First-principles data

formula; symmetry; functional; result
CsCaScBr6; P312; r2SCAN+rVV10; "m* of holes parallel to the (001) plane 4.4 mₑ; hole eff. mass (c direction) 25 mₑ"
trigonal Cs3Y(BO3)2; No. 164; DFT (r2SCAN); m* of holes parallel to the (001) plane 1.7 mₑ